HSE06 hybrid DFT predicts that the B(O) defect in zircon-type hafnium silicate has a closest boron–oxygen distance, charge state +5 of 1.47 Å, a distance of the B atom from the lattice site, charge +5 of 1.86 Å, a closest boron–oxygen distance, charge state +3 of 1.47 Å, a distance of the B atom from the lattice site, charge +3 of 1.83 Å, a closest boron–oxygen distance, charge state +2 of 1.50 Å and a distance of the B atom from the lattice site, charge +2 of 1.46 Å.

r2SCAN meta-GGA gives interstitial B in rutile TiO2 (P42/mnm) a closest boron–oxygen distance, charge state +3 of 1.49 Å and a closest boron–oxygen distance, charge state +2 of 1.48 Å.

r2SCAN meta-GGA gives B on Ti's site in rhombohedral BaTiO3 (R3m) (remark: this charge state isn't settled) a closest boron–oxygen distance, charge state +3 of 1.44 Å, a distance of the B atom from the lattice site, charge +3 of 0.83 Å, a closest boron–oxygen distance, charge state +2 of 1.44 Å, a distance of the B atom from the lattice site, charge +2 of 0.75 Å, a closest boron–oxygen distance, charge state -1 of 1.39 Å and a distance of the B atom from the lattice site, charge -1 of 1.00 Å.

DD-RSH-CAM gives B on Hf's site in HfZrO4 (Cmmm) (remark: this charge state isn't settled) a closest boron–oxygen distance, charge state +3 of 1.40 Å, a distance of the B atom from the lattice site, charge +3 of 1.00 Å, a closest boron–oxygen distance, charge state +2 of 1.44 Å, a distance of the B atom from the lattice site, charge +2 of 0.90 Å, a closest boron–oxygen distance, charge state -1 of 1.39 Å and a distance of the B atom from the lattice site, charge -1 of 1.21 Å.

HSE06 hybrid DFT predicts that the B(Ge) defect in argutite (germanium dioxide) (remark: this charge state isn't settled) has a closest boron–oxygen distance, charge state +3 of 1.41 Å, a distance of the B atom from the lattice site, charge +3 of 0.84 Å, a closest boron–oxygen distance, charge state +2 of 1.46 Å, a distance of the B atom from the lattice site, charge +2 of 0.73 Å, a closest boron–oxygen distance, charge state -1 of 1.41 Å and a distance of the B atom from the lattice site, charge -1 of 0.95 Å.

HSE06 hybrid DFT gives the B(Si) defect in sinoite (disilicon dinitride oxide) a closest boron–oxygen distance, charge state +1 of 1.42 Å, a distance of the B atom from the lattice site, charge +1 of 0.05 Å, a closest boron–oxygen distance, charge state 0 of 1.46 Å, a distance of the B atom from the lattice site, charge 0 of 0.11 Å, a closest boron–oxygen distance, charge state -1 of 1.48 Å and a distance of the B atom from the lattice site, charge -1 of 0.05 Å.

DD-RSH-CAM predicts that the B(i) defect in sapphire (alumina) (remark: this charge state isn't settled) has a closest boron–oxygen distance, charge state +3 of 1.37 Å, a closest boron–oxygen distance, charge state +1 of 1.53 Å and a closest boron–oxygen distance, charge state -3 of 1.49 Å.

r2SCAN meta-GGA gives the B(In) defect in rhombohedral indium gallium zinc oxide (R3m, #160) a closest boron–oxygen distance, charge state +2 of 1.49 Å, a distance of the B atom from the lattice site, charge +2 of 0.71 Å, a closest boron–oxygen distance, charge state 0 of 1.42 Å and a distance of the B atom from the lattice site, charge 0 of 0.99 Å.

r2SCAN meta-GGA predicts that the B(Hf) defect in t-hafnium oxide (remark: this charge state isn't settled) has a closest boron–oxygen distance, charge state +3 of 1.37 Å, a distance of the B atom from the lattice site, charge +3 of 1.25 Å, a closest boron–oxygen distance, charge state +2 of 1.41 Å and a distance of the B atom from the lattice site, charge +2 of 1.21 Å.

DD-RSH-CAM gives B on Zr's site in ZrO2 (Pca21) a closest boron–oxygen distance, charge state -1 of 1.36 Å and a distance of the B atom from the lattice site, charge -1 of 1.30 Å.

HSE06 hybrid DFT predicts that the B(Mg) defect in rock-salt magnesium oxide has a closest boron–oxygen distance, charge state +1 of 1.41 Å, a distance of the B atom from the lattice site, charge +1 of 0.91 Å, a closest boron–oxygen distance, charge state 0 of 1.54 Å, a distance of the B atom from the lattice site, charge 0 of 0.69 Å, a closest boron–oxygen distance, charge state -1 of 1.36 Å and a distance of the B atom from the lattice site, charge -1 of 0.64 Å.

DD-RSH-CAM predicts that the B(Ga) defect in α-gallium oxide (R-3c, #167) (remark: this charge state isn't settled) has a closest boron–oxygen distance, charge state 0 of 1.40 Å and a distance of the B atom from the lattice site, charge 0 of 0.83 Å.

HSE06 hybrid DFT gives the B(O) defect in cubic scandium oxide (Ia-3, #206) (remark: this charge state isn't settled) a closest boron–oxygen distance, charge state +5 of 1.47 Å, a distance of the B atom from the lattice site, charge +5 of 2.52 Å, a closest boron–oxygen distance, charge state +4 of 1.48 Å, a distance of the B atom from the lattice site, charge +4 of 2.61 Å, a closest boron–oxygen distance, charge state +3 of 1.40 Å and a distance of the B atom from the lattice site, charge +3 of 2.06 Å.

HSE06 hybrid DFT gives the B(Be) defect in bromellite (beryllium oxide) a closest boron–oxygen distance, charge state +1 of 1.50 Å, a distance of the B atom from the lattice site, charge +1 of 0.01 Å, a closest boron–oxygen distance, charge state -1 of 1.52 Å and a distance of the B atom from the lattice site, charge -1 of 0.78 Å.

r2SCAN meta-GGA gives the B(Al) defect in magnesium aluminate spinel (remark: this charge state isn't settled) a closest boron–oxygen distance, charge state -2 of 1.39 Å and a distance of the B atom from the lattice site, charge -2 of 1.27 Å.

r2SCAN meta-GGA gives B on W's site in WO3 (P21/c) (remark: this charge state isn't settled) a closest boron–oxygen distance, charge state +3 of 1.36 Å, a distance of the B atom from the lattice site, charge +3 of 1.47 Å, a closest boron–oxygen distance, charge state +2 of 1.36 Å, a distance of the B atom from the lattice site, charge +2 of 1.42 Å, a closest boron–oxygen distance, charge state -3 of 1.37 Å and a distance of the B atom from the lattice site, charge -3 of 1.11 Å.

HSE06 hybrid DFT gives boron on the dysprosium site in cubic Dy₂O₃ (#206) (on the 8a site with 6 O neighbours at a mean 2.28 Å) (remark: this charge state isn't settled) a closest boron–oxygen distance, charge state 0 of 1.39 Å, a distance of the B atom from the lattice site, charge 0 of 1.19 Å, a closest boron–oxygen distance, charge state -1 of 1.38 Å and a distance of the B atom from the lattice site, charge -1 of 1.20 Å.

r2SCAN meta-GGA gives the B(O) defect in ferroelectric lithium tantalate a closest boron–oxygen distance, charge state +5 of 1.37 Å, a distance of the B atom from the lattice site, charge +5 of 1.55 Å, a closest boron–oxygen distance, charge state +3 of 1.38 Å and a distance of the B atom from the lattice site, charge +3 of 1.69 Å.

HSE06 hybrid DFT predicts that the B(O) defect in cubic yttrium oxide has a closest boron–oxygen distance, charge state +2 of 1.40 Å, a distance of the B atom from the lattice site, charge +2 of 2.33 Å, a closest boron–oxygen distance, charge state 0 of 1.48 Å, a distance of the B atom from the lattice site, charge 0 of 1.67 Å, a closest boron–oxygen distance, charge state -1 of 1.60 Å and a distance of the B atom from the lattice site, charge -1 of 1.66 Å.

HSE06 hybrid DFT gives the B(O) defect in tausonite (strontium titanate) a closest boron–oxygen distance, charge state +5 of 1.36 Å and a distance of the B atom from the lattice site, charge +5 of 2.57 Å.

HSE06 hybrid DFT gives the B(i) defect in B-tantalum pentoxide (remark: this charge state isn't settled) a closest boron–oxygen distance, charge state +3 of 1.38 Å and a closest boron–oxygen distance, charge state +2 of 1.37 Å.

DD-RSH-CAM gives the B(Ce) defect in ceria (CeO2) (Fm-3m, #225) a closest boron–oxygen distance, charge state +3 of 1.44 Å, a distance of the B atom from the lattice site, charge +3 of 1.05 Å, a closest boron–oxygen distance, charge state -1 of 1.36 Å and a distance of the B atom from the lattice site, charge -1 of 1.47 Å.

r2SCAN meta-GGA gives B on Li's site in ferroelectric LiNbO3 (R3c) a closest boron–oxygen distance, charge state +2 of 1.40 Å, a distance of the B atom from the lattice site, charge +2 of 0.71 Å, a closest boron–oxygen distance, charge state +1 of 1.39 Å and a distance of the B atom from the lattice site, charge +1 of 0.69 Å.